Simulation summary

OH-containing amorphous SiO<sub>2</sub> (OH/Si molar ratio 1/6, cell composition Si<sub>36</sub>O<sub>75</sub>H<sub>6</sub>), one HF molecule, bottleneck geometry for a single cell: centre to nearest atom of the empty glass 2.08 Å, ring composition 13 Si and 13 O, shortest guest–glass separation H···O 1.59 Å by transition-state theory on r2SCAN+rVV10 (remark: not checked against measurements; the glass is a bond-switching model; uncertain by an order of magnitude or more; a real film may be far more permeable) -> log10 of the permeability in mol/(m s Pa) (that cell's, dilute gas, 200 °C) -15.3, log10 of the permeability in mol/(m s Pa) (that cell's, dilute gas, 400 °C) -15.3
densified amorphous SiO2, one CO2 molecule by transition-state theory on r2SCAN+rVV10 (remark: not checked against measurements; the glass is a bond-switching model; uncertain by an order of magnitude or more; a real film may be far more permeable; in some cells a lower path may be missing) -> log10 of the permeability in mol/(m s Pa) (dilute gas, 25 °C, median over 5 cells) -51.3, log10 of the permeability in mol/(m s Pa) (dilute gas, 200 °C, median over 5 cells) -38.4, log10 of the permeability in mol/(m s Pa) (dilute gas, 400 °C, median over 5 cells) -31.7, log10 of the permeability in mol/(m s Pa) (dilute gas, 900 °C, median over 5 cells) -24.9
methylated silica glass (SiCOH) with three Si atoms for every two methyl groups (simulation cell Si<sub>27</sub>C<sub>18</sub>O<sub>45</sub>H<sub>54</sub>), one He atom, bottleneck geometry for a single cell: centre to nearest atom of the empty glass 1.88 Å, shortest guest–glass separation He···H 2.03 Å by transition-state theory on r2SCAN+rVV10 (remark: not checked against measurements; the glass is a bond-switching model; uncertain by an order of magnitude or more; a real film may be far more permeable) -> log10 of the permeability in mol/(m s Pa) (that cell's, dilute gas, 25 °C) -16.3, log10 of the permeability in mol/(m s Pa) (that cell's, dilute gas, 200 °C) -15.1, log10 of the permeability in mol/(m s Pa) (that cell's, dilute gas, 400 °C) -14.4
organosilicate glass (SiCOH) with CH3/Si = 1/3 (Si<sub>30</sub>C<sub>10</sub>O<sub>55</sub>H<sub>30</sub> model), one Xe atom, bottleneck geometry for a single cell: centre to nearest atom of the empty glass 1.46 Å, shortest guest–glass separation Xe···H 2.86 Å by transition-state theory on r2SCAN+rVV10 (remark: not checked against measurements; the glass is a bond-switching model; uncertain by an order of magnitude or more; a real film may be far more permeable) -> log10 of the permeability in mol/(m s Pa) (that cell's, dilute gas, 25 °C) -31.6, log10 of the permeability in mol/(m s Pa) (that cell's, dilute gas, 200 °C) -25.2, log10 of the permeability in mol/(m s Pa) (that cell's, dilute gas, 400 °C) -21.9
a-SiCN:H with 39 at.% H (modeled as Si<sub>36</sub>N<sub>22</sub>C<sub>28</sub>H<sub>54</sub>), one HCl molecule, at the migration bottleneck of one glass model, centred 0.98 Å from the nearest atom before gas insertion, tightest contact 2.05 Å from guest H to host H by transition-state theory on r2SCAN+rVV10 (remark: not checked against measurements; the glass is a bond-switching model; for the intact gas, which may also react with the glass; the gas reacts beyond the saddle; uncertain by an order of magnitude or more; a real film may be far more permeable) -> log10 of the permeability in mol/(m s Pa) (that cell's, dilute gas, 200 °C) -33.5, log10 of the permeability in mol/(m s Pa) (that cell's, dilute gas, 400 °C) -27.9
borosilicate glass (BSG) with 4 B atoms per 15 Si atoms (Si<sub>30</sub>B<sub>8</sub>O<sub>72</sub> cell), one Ar atom, at one supercell's bottleneck, ringed by 6 Si, 2 B and 8 O atoms and centred 2.02 Å from the nearest atom of the empty host, with a closest Ar–O contact of 2.57 Å by transition-state theory on r2SCAN+rVV10 (remark: not checked against measurements; the glass is a bond-switching model; may hold only below about 10^5 Pa; uncertain by an order of magnitude or more; a real film may be far more permeable) -> log10 of the permeability in mol/(m s Pa) (that cell's, dilute gas, 25 °C) -35.7
organosilicate glass (SiCOH) with 25% of its bridges as Si-CH<sub>2</sub>-Si (Si<sub>32</sub>C<sub>16</sub>O<sub>48</sub>H<sub>32</sub> model), one CH4 molecule by transition-state theory on rev-vdW-DF2 on r2SCAN+rVV10 geometries (remark: not checked against measurements; the glass is a bond-switching model; uncertain by an order of magnitude or more; a real film may be far more permeable; in some cells one of the path's saddles is unconfirmed, so the barrier may be too low) -> log10 of the permeability in mol/(m s Pa) (dilute gas, 25 °C, median over 5 cells) -33.1, log10 of the permeability in mol/(m s Pa) (dilute gas, 200 °C, median over 5 cells) -26.3, log10 of the permeability in mol/(m s Pa) (dilute gas, 400 °C, median over 5 cells) -22.8
amorphous silicon oxycarbide with 9% C and no H (modelled as Si42C10O64), one CO2 molecule by transition-state theory on r2SCAN on r2SCAN+rVV10 geometries (remark: not checked against measurements; the glass is a bond-switching model; for the intact gas, which may also react with the glass; uncertain by an order of magnitude or more; a real film may be far more permeable; in some cells one of the path's saddles is unconfirmed, so the barrier may be too low) -> log10 of the permeability in mol/(m s Pa) (dilute gas, 200 °C, median over 5 cells) -23.2, log10 of the permeability in mol/(m s Pa) (dilute gas, 400 °C, median over 5 cells) -20.8, log10 of the permeability in mol/(m s Pa) (dilute gas, 900 °C, median over 5 cells) -18.3
hydrogenated amorphous silicon nitride (SiN:H) with 20% H (modelled as Si44N62H26), one CO molecule, at one cell's bottleneck, in a ring of 9 Si and 9 N atoms, centred 1.26 Å from the nearest atom of the undisturbed glass, closest contact O to H 2.07 Å by transition-state theory on r2SCAN+rVV10 (remark: not checked against measurements; the glass is a bond-switching model; for the intact gas, which may also react with the glass; uncertain by an order of magnitude or more; a real film may be far more permeable) -> log10 of the permeability in mol/(m s Pa) (that cell's, dilute gas, 25 °C) -47.9, log10 of the permeability in mol/(m s Pa) (that cell's, dilute gas, 200 °C) -36.1, log10 of the permeability in mol/(m s Pa) (that cell's, dilute gas, 400 °C) -30.1
amorphous Si2N2O, one H2 molecule, at one cell's bottleneck, in a ring of 5 Si, 4 N and 1 O atoms, centred 1.87 Å from the nearest atom of the undisturbed glass, closest contact H to N 1.93 Å by transition-state theory on r2SCAN+rVV10 (remark: not checked against measurements; a learned potential made the glass; uncertain by an order of magnitude or more; a real film may be far more permeable) -> log10 of the permeability in mol/(m s Pa) (that cell's, dilute gas, 25 °C) -44.3, log10 of the permeability in mol/(m s Pa) (that cell's, dilute gas, 200 °C) -33.0, log10 of the permeability in mol/(m s Pa) (that cell's, dilute gas, 400 °C) -27.3, log10 of the permeability in mol/(m s Pa) (that cell's, dilute gas, 900 °C) -21.4
borophosphosilicate glass with three B and two P to 14 Si (modelled as Si28B6P4O75), one CO2 molecule, at one cell's bottleneck, in a ring of 8 Si, 1 B, 2 P and 11 O atoms, centred 1.85 Å from the nearest atom of the undisturbed glass, closest contact C to O 2.52 Å by transition-state theory on r2SCAN+rVV10 (remark: not checked against measurements; the glass is a bond-switching model; uncertain by an order of magnitude or more; a real film may be far more permeable) -> log10 of the permeability in mol/(m s Pa) (that cell's, dilute gas, 200 °C) -19.4, log10 of the permeability in mol/(m s Pa) (that cell's, dilute gas, 400 °C) -18.1, log10 of the permeability in mol/(m s Pa) (that cell's, dilute gas, 900 °C) -16.8
Ga<sub>2</sub>O<sub>3</sub> glass, one H2O molecule by transition-state theory on r2SCAN on r2SCAN+rVV10 geometries (remark: not checked against measurements; a learned potential made the glass; for the intact gas, which may also react with the glass; may be too low, as a cell with no path isn't counted; uncertain by an order of magnitude or more; a real film may be far more permeable; in some cells the gas reacts beyond the saddle, or one of the path's saddles is unconfirmed, so the barrier may be too low) -> log10 of the permeability in mol/(m s Pa) (dilute gas, 25 °C, median from one cell) -58.1, log10 of the permeability in mol/(m s Pa) (dilute gas, 200 °C, median from one cell) -42.7, log10 of the permeability in mol/(m s Pa) (dilute gas, 400 °C, median from one cell) -35.0
amorphous Si3N4, one H2 molecule by transition-state theory on PBE0-D3(BJ) on r2SCAN+rVV10 geometries (remark: not checked against measurements; a learned potential made the glass; for the intact gas, which may also react with the glass; uncertain by an order of magnitude or more; a real film may be far more permeable; in some cells the gas reacts beyond the saddle) -> log10 of the permeability in mol/(m s Pa) (dilute gas, 25 °C, median over 5 cells) -59.4, log10 of the permeability in mol/(m s Pa) (dilute gas, 200 °C, median over 5 cells) -42.4, log10 of the permeability in mol/(m s Pa) (dilute gas, 400 °C, median over 5 cells) -33.8, log10 of the permeability in mol/(m s Pa) (dilute gas, 900 °C, median over 5 cells) -25.2
amorphous Si<sub>40</sub>C<sub>44</sub>H<sub>60</sub> (SiC:H, [H] = 42 at.%), one CH4 molecule by transition-state theory on r2SCAN+rVV10 (remark: not checked against measurements; the glass is a bond-switching model; uncertain by an order of magnitude or more; a real film may be far more permeable; in some cells a lower path may be missing) -> log10 of the permeability in mol/(m s Pa) (dilute gas, 25 °C, median over 5 cells) -59.9, log10 of the permeability in mol/(m s Pa) (dilute gas, 200 °C, median over 5 cells) -43.5, log10 of the permeability in mol/(m s Pa) (dilute gas, 400 °C, median over 5 cells) -35.1
amorphous hydrogenated carbon (a-C:H) containing 36 at.% hydrogen (C<sub>96</sub>H<sub>54</sub> model), one Kr atom, bottleneck of one supercell, 24-atom C ring, centered 1.75 Å from the nearest atom of the pristine host, shortest guest–host distance 2.17 Å for Kr···H by transition-state theory on r2SCAN+rVV10 (remark: not checked against measurements; the glass is a bond-switching model; uncertain by an order of magnitude or more; a real film may be far more permeable) -> log10 of the permeability in mol/(m s Pa) (that cell's, dilute gas, 25 °C) -52.2, log10 of the permeability in mol/(m s Pa) (that cell's, dilute gas, 200 °C) -38.2, log10 of the permeability in mol/(m s Pa) (that cell's, dilute gas, 400 °C) -31.1
Al<sub>3</sub>O<sub>3</sub>N glass, one Ar atom, guest in the ring of 7 Al, 2 N and 5 O forming one cell's bottleneck, centered 0.81 Å from the nearest atom of the guest-free glass, with a closest Ar–Al contact of 2.39 Å by transition-state theory on r2SCAN+rVV10 (remark: not checked against measurements; a learned potential made the glass; bonds of the glass change; a lower path may be missing; uncertain by an order of magnitude or more; a real film may be far more permeable) -> log10 of the permeability in mol/(m s Pa) (that cell's, dilute gas, 25 °C) -108.2, log10 of the permeability in mol/(m s Pa) (that cell's, dilute gas, 200 °C) -73.5, log10 of the permeability in mol/(m s Pa) (that cell's, dilute gas, 400 °C) -55.9
amorphous SiOCN with 11 at.% H (Si<sub>40</sub>O<sub>40</sub>N<sub>18</sub>C<sub>10</sub>H<sub>14</sub> model), one He atom, bottleneck in one cell, ring of 9 Si + 1 C + 3 N + 5 O, center 2.14 Å from the closest atom of the pristine glass, closest contact d(He–H) = 2.19 Å by transition-state theory on r2SCAN+rVV10 (remark: not checked against measurements; the glass is a bond-switching model; uncertain by an order of magnitude or more; a real film may be far more permeable) -> log10 of the permeability in mol/(m s Pa) (that cell's, dilute gas, 25 °C) -18.2, log10 of the permeability in mol/(m s Pa) (that cell's, dilute gas, 200 °C) -16.2, log10 of the permeability in mol/(m s Pa) (that cell's, dilute gas, 400 °C) -15.2
sp²-hybridized amorphous BN, one N2 molecule by transition-state theory on PBE0-D3(BJ) on r2SCAN+rVV10 geometries (remark: not checked against measurements; the glass is a bond-switching model; for the intact gas, which may also react with the glass; may be too low, as a cell with no path isn't counted; uncertain by an order of magnitude or more; a real film may be far more permeable) -> log10 of the permeability in mol/(m s Pa) (dilute gas, 25 °C, median over 3 cells) -44.6, log10 of the permeability in mol/(m s Pa) (dilute gas, 200 °C, median over 3 cells) -33.9, log10 of the permeability in mol/(m s Pa) (dilute gas, 400 °C, median over 3 cells) -28.4
hydrogenated amorphous silicon carbonitride (SiCN:H) with 21% H (modelled as Si46N32C26H28), one HF molecule by transition-state theory on r2SCAN+rVV10 (remark: not checked against measurements; the glass is a bond-switching model; may hold only below about 10^-1 Pa; for the intact gas, which may also react with the glass; may be too low, as a cell with no path isn't counted; uncertain by an order of magnitude or more; a real film may be far more permeable; in some cells the gas reacts beyond the saddle, or one of the path's saddles is unconfirmed, so the barrier may be too low) -> log10 of the permeability in mol/(m s Pa) (dilute gas, 25 °C, median over 3 cells) -21.0
amorphous SiBCN with 8 at.% H (Si<sub>28</sub>B<sub>24</sub>N<sub>54</sub>C<sub>8</sub>H<sub>10</sub> model), one Ar atom, bottleneck in one cell, ring of 4 Si + 4 B + 2 C + 6 N, center 1.71 Å from the closest atom of the pristine glass, closest contact d(Ar–H) = 2.22 Å by transition-state theory on r2SCAN+rVV10 (remark: not checked against measurements; the glass is a bond-switching model; may hold only below about 10^5 Pa; uncertain by an order of magnitude or more; a real film may be far more permeable) -> log10 of the permeability in mol/(m s Pa) (that cell's, dilute gas, 25 °C) -38.3
Si<sub>4</sub>O<sub>5</sub>N<sub>2</sub> glass, one HF molecule, at one supercell's bottleneck, ringed by 8 Si, 3 N and 5 O atoms and centred 1.91 Å from the nearest atom of the empty host, with a closest H–O contact of 1.80 Å by transition-state theory on r2SCAN+rVV10 (remark: not checked against measurements; a learned potential made the glass; for the intact gas, which may also react with the glass; uncertain by an order of magnitude or more; a real film may be far more permeable) -> log10 of the permeability in mol/(m s Pa) (that cell's, dilute gas, 200 °C) -21.8, log10 of the permeability in mol/(m s Pa) (that cell's, dilute gas, 400 °C) -19.8, log10 of the permeability in mol/(m s Pa) (that cell's, dilute gas, 900 °C) -17.7
x = 1.75 composition of a-SiOₓ modeled by Si<sub>40</sub>O<sub>70</sub>, one H2 molecule by transition-state theory on r2SCAN+rVV10 (remark: not checked against measurements; the glass is a bond-switching model; uncertain by an order of magnitude or more; a real film may be far more permeable) -> log10 of the permeability in mol/(m s Pa) (dilute gas, 25 °C, median over 5 cells) -20.9, log10 of the permeability in mol/(m s Pa) (dilute gas, 200 °C, median over 5 cells) -18.0, log10 of the permeability in mol/(m s Pa) (dilute gas, 400 °C, median over 5 cells) -16.4, log10 of the permeability in mol/(m s Pa) (dilute gas, 900 °C, median over 5 cells) -14.7
phosphosilicate glass (PSG) with P:Si = 1:8 (Si<sub>32</sub>P<sub>4</sub>O<sub>74</sub> model), one HCl molecule, at one supercell's bottleneck, ringed by 9 Si, 1 P and 10 O atoms and centred 2.14 Å from the nearest atom of the empty host, with a closest H–O contact of 2.06 Å by transition-state theory on r2SCAN+rVV10 (remark: not checked against measurements; the glass is a bond-switching model; may hold only below about 10^5 Pa; for the intact gas, which may also react with the glass; a lower path may be missing; uncertain by an order of magnitude or more; a real film may be far more permeable) -> log10 of the permeability in mol/(m s Pa) (that cell's, dilute gas, 25 °C) -34.4
organosilicate glass (SiCOH) with one methyl group to each Si (modelled as Si22C22O33H66), one N2 molecule by transition-state theory on rev-vdW-DF2 on r2SCAN+rVV10 geometries (remark: not checked against measurements; the glass is a bond-switching model; uncertain by an order of magnitude or more; a real film may be far more permeable; in some cells what the saddle joins is unconfirmed, or a lower path may be missing, or the top is approximate, as no saddle converged, or the gas only turns or shifts at the saddle, or one of the path's saddles is unconfirmed, so the barrier may be too low) -> log10 of the permeability in mol/(m s Pa) (dilute gas, 25 °C, median over 5 cells) -19.8, log10 of the permeability in mol/(m s Pa) (dilute gas, 200 °C, median over 5 cells) -17.8, log10 of the permeability in mol/(m s Pa) (dilute gas, 400 °C, median over 5 cells) -16.8
GeS<sub>2</sub> glass, one Ar atom by transition-state theory on r2SCAN+rVV10 (remark: not checked against measurements; a learned potential made the glass; uncertain by an order of magnitude or more; a real film may be far more permeable; in some cells the top is approximate, as no saddle converged, or what the saddle joins is unconfirmed, or the barrier is only a lower bound for its path) -> log10 of the permeability in mol/(m s Pa) (dilute gas, 25 °C, median over 5 cells) -23.6, log10 of the permeability in mol/(m s Pa) (dilute gas, 200 °C, median over 5 cells) -20.0, log10 of the permeability in mol/(m s Pa) (dilute gas, 400 °C, median over 5 cells) -18.1
amorphous Nb2O5, one He atom, at one cell's bottleneck, in a ring of 7 Nb and 7 O atoms, centred 1.98 Å from the nearest atom of the undisturbed glass, closest contact He to O 2.12 Å by transition-state theory on r2SCAN+rVV10 (remark: not checked against measurements; a learned potential made the glass; uncertain by an order of magnitude or more; a real film may be far more permeable) -> log10 of the permeability in mol/(m s Pa) (that cell's, dilute gas, 25 °C) -26.2, log10 of the permeability in mol/(m s Pa) (that cell's, dilute gas, 200 °C) -21.5, log10 of the permeability in mol/(m s Pa) (that cell's, dilute gas, 400 °C) -19.1
Al<sub>2</sub>O<sub>3</sub> glass, one He atom, at the bottleneck found in one amorphous cell, encircled by 5 Al and 5 O atoms, centered 1.58 Å from the closest unperturbed network atom, He and Al making the closest contact at 1.74 Å by transition-state theory on r2SCAN+rVV10 (remark: not checked against measurements; a learned potential made the glass; bonds of the glass change; uncertain by an order of magnitude or more; a real film may be far more permeable) -> log10 of the permeability in mol/(m s Pa) (that cell's, dilute gas, 25 °C) -46.9, log10 of the permeability in mol/(m s Pa) (that cell's, dilute gas, 200 °C) -34.4, log10 of the permeability in mol/(m s Pa) (that cell's, dilute gas, 400 °C) -28.1
amorphous silicon nitride with excess silicon and 13 at.% incorporated H (SiN:H, simulated as Si<sub>52</sub>N<sub>56</sub>H<sub>16</sub>), one H2O molecule by transition-state theory on r2SCAN on r2SCAN+rVV10 geometries (remark: not checked against measurements; the glass is a bond-switching model; for the intact gas, which may also react with the glass; may be too low, as a cell with no path isn't counted; uncertain by an order of magnitude or more; a real film may be far more permeable) -> log10 of the permeability in mol/(m s Pa) (dilute gas, 200 °C, median from one cell) -64.0, log10 of the permeability in mol/(m s Pa) (dilute gas, 400 °C, median from one cell) -49.9
ZrO<sub>2</sub> glass, one N2 molecule, bottleneck geometry for a single cell: centre to nearest atom of the empty glass 1.51 Å, shortest guest–glass separation N···O 2.03 Å by transition-state theory on r2SCAN+rVV10 (remark: not checked against measurements; a learned potential made the glass; for the intact gas, which may also react with the glass; one of the path's saddles is unconfirmed, so the barrier may be too low; a lower path may be missing; uncertain by an order of magnitude or more; a real film may be far more permeable) -> log10 of the permeability in mol/(m s Pa) (that cell's, dilute gas, 25 °C) -101.1, log10 of the permeability in mol/(m s Pa) (that cell's, dilute gas, 200 °C) -69.6, log10 of the permeability in mol/(m s Pa) (that cell's, dilute gas, 400 °C) -53.6
amorphous Ta2O5, one H2O molecule, at one cell's bottleneck, in a ring of 6 Ta and 6 O atoms, centred 0.98 Å from the nearest atom of the undisturbed glass, closest contact H to O 1.75 Å by transition-state theory on r2SCAN+rVV10 (remark: not checked against measurements; a learned potential made the glass; bonds of the glass change; for the intact gas, which may also react with the glass; a lower path may be missing; the top is approximate, as no saddle converged; uncertain by an order of magnitude or more; a real film may be far more permeable) -> log10 of the permeability in mol/(m s Pa) (that cell's, dilute gas, 200 °C) -22.7, log10 of the permeability in mol/(m s Pa) (that cell's, dilute gas, 400 °C) -20.6
amorphous silicon oxyfluoride (SiOF) whose F atomic fraction is 7% (represented by Si<sub>36</sub>F<sub>8</sub>O<sub>68</sub>), one He atom, at the bottleneck found in one amorphous cell, encircled by 9 Si and 9 O atoms, centered 1.73 Å from the closest unperturbed network atom, He and F making the closest contact at 2.23 Å by transition-state theory on r2SCAN+rVV10 (remark: not checked against measurements; the glass is a bond-switching model; uncertain by an order of magnitude or more; a real film may be far more permeable) -> log10 of the permeability in mol/(m s Pa) (that cell's, dilute gas, 25 °C) -18.0, log10 of the permeability in mol/(m s Pa) (that cell's, dilute gas, 200 °C) -16.2, log10 of the permeability in mol/(m s Pa) (that cell's, dilute gas, 400 °C) -15.3, log10 of the permeability in mol/(m s Pa) (that cell's, dilute gas, 900 °C) -14.3